Computed values

Calculations on In migration by the vacancy mechanism in TiB2 (P6/mmm) (on Ti's site, paired with a vacancy of Ti) with optB86b-vdW on r2SCAN geometries (remark: the same calculation in r2SCAN missed its lab check; may not be converged with the cell's size) yield an activation energy of diffusion at a fixed vacancy concentration of 5.35 eV.
With HSE06, we obtain for Y_Ti–Y_Ti in anatase TiO2 (I41/amd, no. 141) (charge -1, spin 1/2, about C1 symmetry, nucleus: Ti with 6 O at 1.80 to 2.25 Å, 2.25 Å from the atom with the most spin) a principal ⁴⁷Ti hyperfine value (smallest in size) of 1.71 MHz, a principal ⁴⁷Ti hyperfine value (middle in size) of 1.91 MHz, a principal ⁴⁷Ti hyperfine value (largest in size) of 1.98 MHz and a core-polarization part of the isotropic ⁴⁷Ti hyperfine coupling of -0.48 MHz.
Calculations on vacancy-assisted Rh migration in C1 Nb1 (Fm-3m, no. 225) (replacing carbon, with a carbon-site vacancy as its partner) with PBEsol on r2SCAN geometries (remark: the same calculation in r2SCAN missed its lab check; the ideal crystal is unstable in this method) yield an activation energy of diffusion at a fixed vacancy concentration of 2.71 eV.
With detailed balance with unit sticking on RPBE//rev-vdW-DF2, we obtain for AlBr(N(CH3)2)2 adsorbed on the Al-terminated (110) surface of D0₂₃ ZrAl3 (remark: the same calculation in rev-vdW-DF2 missed its lab check on binding energies) a log10 of the desorption rate constant in s⁻¹ (200 °C) of 4.7, a log10 of the desorption rate constant in s⁻¹ (300 °C) of 7.4 and a log10 of the desorption rate constant in s⁻¹ (400 °C) of 9.2.
Calculations on the recoil ejection of F from the surface of Si(100)-(2×1):H surface (initially one H per dimer atom) with HF added at a coverage of 3.4 nm⁻² (momentum imparted along the outward normal to the topmost atom, F, held to the surface by 1 F-Si bond, 1.18 nm² surface cell at 0 K) with r2SCAN molecular dynamics (remark: this method missed its lab check on differences between elements' cohesive energies; may be off, as the trajectory didn't conserve energy well) yield a threshold recoil energy (at which the F leaves as F3Si) of 5.85 eV.
With rev-vdW-DF2, we obtain for SiH3Cl(ads) → SiH2Cl(ads) + H(ads) on Si-terminated Mo3Si(110), PF3-precovered at 3.7 nm⁻² (in-plane cell area 1.35 nm²) (remark: not checked against measurements; the layer rearranges into a higher form than its reference, and a lower one may exist) a reaction energy (each species adsorbed separately) of -0.11 eV.
With r2SCAN molecular dynamics, we obtain for a knocked-on oxygen atom in N2 O1 Si2 (sinoite-type, a > b > c, coordinated by 2 Si, 200-atom cell, T = 0 K, initial velocity along [-0.18 0.26 1], 61° from a bond vector toward a neighbor, aimed to miss the N atom 2.5 Å ahead by 1.3 Å, one run at a recoil energy of 18.8 eV) a time of the highest potential energy of 41.6 fs, a distance of the struck atom from its site (at the highest potential energy) of 3.26 Å, a closest N-N approach in the cell of 2.44 Å, a closest N-O approach in the cell of 1.87 Å, a closest N-Si approach in the cell of 1.52 Å and a closest O-O approach in the cell of 1.86 Å.
Calculations on V_N–S_N in α-GaN (charge +1, spin 1/2, about C1 symmetry, nucleus: Ga with 4 N at 1.94 to 1.95 Å, 3.16 Å from the atom with the most spin) with PBEsol on HSE06 geometries (remark: the isotropic part lacks core polarization) yield an isotropic ⁶⁹Ga hyperfine coupling a of 61.8 MHz and an axial ⁶⁹Ga hyperfine coupling b (A∥ = a + 2b) of 4.07 MHz.
Calculations on the removal of one surface atom as GeO(g) on Cl-terminated Ge(100)-(2×1) (one Cl on each dimer atom) after adsorption of 12.5 O per nm² (surface area of 1.28 nm² per cell) with r2SCAN+rVV10 (remark: not checked against measurements; a rebuilt layer, which a real surface needn't reach; an upper bound) yield a removal energy (at the easiest site found, with any ligands taken from the surface) of 3.66 eV.
With HSE06-D3(BJ)//r2SCAN+rVV10, we obtain for the reaction N-H* + Cu(hfac)2 → N-Cu(hfac)* + Hhfac (first ligand exchange) on β-phase Si3N4(0001) with surface group densities of 6.0 nm⁻² (NH2) and 6.0 nm⁻² (NH) (A = 1.50 nm² per surface cell) (remark: r2SCAN+rVV10 missed its lab check on barriers; the path ends above the lowest product, and the step's own rise may be far lower) an overall barrier (largest rise from any state to a later one, desorption included) of 1.96 eV.
Calculations on the gas-phase reaction Mo(CO)5 + Si(OH)(OSiH3)3 → MoH(OSi(OSiH3)3)(CO)5 (second reactant: a molecular model of a lone silanol; surface modeled: silica) with ωB97M-V//ωB97X-D3(BJ) (remark: not checked against measurements; the path may end in a higher isomer of the product) yield a reaction enthalpy at 298 K of -35.4 kJ/mol, a Gibbs energy of reaction at 100 °C and 1 bar of 37.3 kJ/mol, a Gibbs energy of reaction at 200 °C and 1 bar of 57.7 kJ/mol, a Gibbs energy of reaction at 300 °C and 1 bar of 78.1 kJ/mol and a Gibbs energy of reaction at 400 °C and 1 bar of 98.5 kJ/mol.
Calculations on the reaction O-H* + ZrI4 → O-ZrI3* + HI (first ligand exchange) on hydroxylated monoclinic HfO2(-111), with 2.3 terminal OH and 2.3 bridging OH per nm² (1.31 nm² cell) with r2SCAN+rVV10 yield a highest occupied level of the slab (before the step, relative to vacuum) of -7.02 eV and a lowest unoccupied level of the slab (before the step, relative to vacuum) of -2.18 eV.
Calculations on Zn at the Σ5 symmetric tilt grain boundary on the (310) plane with [001] tilt axis in fcc Ir (solute coverage of one atom per 0.94 nm²) with r2SCAN (remark: only its sign was checked against measurements) yield a Rice-Wang change in the work of separation per solute atom (negative if embrittling) (solute at its most stable site on either fracture surface) of -1.13 eV and a change in the work of separation per area (solute at its most stable site on either fracture surface) of -0.19 J/m².
With HSE06-D3(BJ)//r2SCAN+rVV10, we obtain for the reaction SiCl4 → SiCl3* + Cl* (dissociative adsorption) on clean amorphous InGaZnO4 surface (in-plane supercell area of 1.16 nm²) (remark: one patch of a glass that a learned potential made) a theoretical gap of the thin slab with its surface states (before the step) of 2.99 eV, a highest occupied level of the slab (before the step, relative to vacuum) of -8.03 eV, a lowest unoccupied level of the slab (before the step, relative to vacuum) of -5.04 eV and a theoretical gap of the thin slab with its surface states (with the products adsorbed) of 2.82 eV.
Calculations on an ordered monolayer of the thiol C18H38S (R-SH → RS* + ½ H2, R = octadecyl) on bare tetragonal W2N(001), of the β-Mo2N type (3.64 molecules per nm², 2 per cell) with r2SCAN+rVV10 on rev-vdW-DF2 geometries (remark: this kind of calculation missed its lab check; such changes were mostly too negative) yield a change in work function on coating of -0.59 eV.
With r2SCAN, we obtain for a vacancy of S in zinc-blende ZnS (F-43m) (net spin 1 μB at charge +1 and 0 μB at charge 0) (remark: one charge is never the lowest (negative U); this method missed its lab check) a transition level above valence band (+1/0) of 0.77 eV and a transition level below conduction band (+1/0) of 1.94 eV.
Calculations on an O atom (bonded to 2 In and 2 Zn; 2.44 Å from the defect) at an O vacancy with one H 2.6 Å away (charge -1; as H on metal; the missing O was bonded to 3 In and 1 Zn; the metals nearest to the vacant site are In at 1.8 Å, Zn at 2.3 Å, In at 2.3 Å, In at 2.6 Å and Zn at 2.8 Å) in amorphous In-Ga-Zn oxide (In:Ga:Zn = 2:1:3) with LAK on r2SCAN geometries (remark: such values missed their lab check; a learned potential made the glass; it may ionize in a larger cell; metals trap two of the electrons, and in HSE06 such forms are almost never as stable as charge +1) yield a quadrupole coupling C_Q of ¹⁷O of 2.88 MHz.
With G0W0@ωB97X-D3(BJ)//ωB97X-D3(BJ), we obtain for gaseous HOCO (name: hydroxyformyl radical) (remark: not checked against measurements) a binding energy of occupied level 7 (counted from the highest, with levels of like energy grouped) of 18.1 eV, a binding energy of occupied level 8 (counted from the highest, with levels of like energy grouped) of 21.6 eV, a binding energy of occupied level 9 (counted from the highest, with levels of like energy grouped) of 22.1 eV, a binding energy of occupied level 10 (counted from the highest, with levels of like energy grouped) of 33.2 eV and a binding energy of occupied level 11 (counted from the highest, with levels of like energy grouped) of 35.4 eV.
Calculations on the reaction Si-C + HCl → Si-Cl + H-C of one molecule with one Si-C bond in amorphous SiCN:H dielectric whose H atomic fraction is 21% (represented by Si46N32C26H28) (at one 1.94 Å bond picked for a low transition state, with the attacked Si bonded to 2 N and 2 C, and the leaving C to 4 Si at angles of 85°, 91° and 134° to the bond, with the molecule beside it, before it reacts) with r2SCAN+rVV10 (remark: the glass is a bond-switching model) yield a distance from the attacked Si to the leaving C of 1.93 Å, a distance from the attacked Si to the molecule's Cl of 3.63 Å, a distance from the molecule's Cl to the transferred H of 1.36 Å and a distance from the leaving C to the transferred H of 3.58 Å.
Calculations on an ordered monolayer of the carboxylic acid C13H10O2 (R-COOH → RCOO* + ½ H2, R = biphenyl-4-yl) on bare (111)-oriented aluminum surface (packing density 4.15 molecules/nm², 2 per supercell) with rev-vdW-DF2 yield a mean number of bonds to the surface of 2 per molecule and a mean bond length from the molecule's O to the surface's Al of 1.90 Å.
Calculations on CoCl adsorbed on Al/Co-terminated CoAl(110) precovered with 14.3 Al per nm² (0.91 nm² cell) with rev-vdW-DF2 (remark: the surface itself rearranges; an adsorbed state may be short-lived) yield a shortest bond from adsorbate Co to surface Al of 2.25 Å, a shortest bond from adsorbate Cl to surface Al of 2.27 Å and a Co-Cl bond length within the adsorbate of 2.30 Å.
Calculations on an ordered monolayer of the phosphonic acid C4H11O3P (R-PO(OH)2 → RPO3H* + H*, R = butyl, H* on a surface anion) on bare tetragonal SrTiO3(001), TiO2-ended with BEEF-vdW on rev-vdW-DF2 geometries (remark: not checked against measurements; a small difference, which magnifies errors) yield a reaction energy per added molecule (on going from 2.20 to 3.30 per nm², negative if favourable) of -2.8 eV.
Calculations on the gas-phase dissociation V(NtBu)H3⁻ → V(NtBu)H2⁻ + H with ωB97M-V//ωB97X-D3(BJ) (remark: not checked against measurements; unsure, as CCSD(T) disagrees) yield a dissociation energy at 0 K of 2.38 eV.
With DD-PBE0 on HSE06 geometries, we obtain for V_Mg–Sc_Mg in rocksalt MgO (charge +1, spin 1, about C2v symmetry, nucleus: Mg with 6 O at 2.06 to 2.12 Å, 2.12 Å from the atom with the most spin) (remark: HSE06, which gave the structure, may spread the hole too far; the isotropic part lacks core polarization) an isotropic ²⁵Mg hyperfine coupling a of 1.92 MHz and an axial ²⁵Mg hyperfine coupling b (A∥ = a + 2b) of 0.11 MHz.
With r2SCAN, we obtain for Si_Al in Al1 Os1 (Pm-3m, no. 221) (remark: not checked against measurements) a solution energy (against bulk Si and bulk Al) of -0.24 eV.
Calculations on monolayer GaSe on a polar monolayer of α-In2Se3-type In2Te3 (2×2 on √3×√3 cells, rotated by 30°, the polar layer strained to fit, the polar layer's dipole towards GaSe, which lies on its fourfold side) with r2SCAN+rVV10 (remark: not checked against measurements) yield a valence band maximum relative to the vacuum above (at 0.43 of the way from Γ to K in the supercell's folded zone) of -4.795 eV, a share of the valence band maximum on layer 1 from the bottom of 100 %, a share of the valence band maximum on layer 2 from the bottom of 0.00 %, a conduction band minimum relative to the vacuum above (at Γ in the supercell's folded zone) of -3.849 eV, a share of the conduction band minimum on layer 1 from the bottom of 70 % and a share of the conduction band minimum on layer 2 from the bottom of 30 %.
With harmonic transition-state theory on rev-vdW-DF2, we obtain for the reaction TaCp(CO)3* → TaCp(CO)2* + CO* on N-terminated ε-TaN(10-11) (remark: this method missed its lab check on barriers; the saddle has no imaginary mode on a rigid slab; an earlier saddle may be higher) a log10 of the forward rate constant in s⁻¹ (200 °C) of 10.4, a log10 of the forward rate constant in s⁻¹ (300 °C) of 10.9 and a log10 of the forward rate constant in s⁻¹ (400 °C) of 11.3.
Calculations on a Zn atom (bonded to 4 O at 1.86 to 2.06 Å) in amorphous gallium zinc oxide with an atomic Ga:Zn ratio of 5:1 (melt-quench model no. 4, without defects) with LAK on r2SCAN geometries (remark: such values missed their lab check; a learned potential made the glass) yield a quadrupole coupling C_Q of ⁶⁷Zn of -28.8 MHz.
With r2SCAN, we obtain for Cu substituting for Co at the coincidence interface of Si-terminated CoSi2(111) with bcc Ta(110) (one impurity atom per 1.22 nm², near-coincidence match of 5:8 surface cells, in-plane rotation 24.7°, misfit accommodated by straining the tantalum 0.5% and -1.5%) (remark: not checked against measurements; an idealized interface, with no sites tried inside the Ta; the conductor would break within itself first) a free-surface segregation energy from a substitutional site in bulk CoSi2 (negative if bound) (solute on the Ta fracture surface) of 0.49 eV.
With ωB97X-D3(BJ), we obtain for the bimolecular gas-phase exchange In(C2H5)F2 + Zn(C2H5)2 → In(C2H5)2F + Zn(C2H5)F a reaction entropy at 298 K and 1 bar of -5.3 J/(mol K) and a zero-point contribution to the reaction enthalpy of 1.5 kJ/mol.
With optB86b-vdW on r2SCAN geometries, we obtain for Y migration by the vacancy mechanism in NiSi2 (Fm-3m) (on Ni's site, paired with a vacancy of Ni, rich limits set by the pure elements or spontaneous vacancies, ignoring other compounds) (remark: the same calculation in r2SCAN missed its lab check; diffusion in real samples may be far faster) an activation energy of diffusion with equilibrium vacancies (Ni-rich) of 2.71 eV and an activation energy of diffusion with equilibrium vacancies (Si-rich) of 1.73 eV.
Calculations on I trapped at a vacancy in Pt (Fm-3m) (vacancies in equilibrium, under 1 bar of I2, if no compound forms) with r2SCAN (remark: not checked against measurements; run without spin, though r2SCAN would give the crystal moments) yield a log10 of the solubility in I atoms per host atom (100 °C) of -38.9, a log10 of the solubility in I atoms per host atom (400 °C) of -23.3 and a log10 of the solubility in I atoms per host atom (800 °C) of -15.9.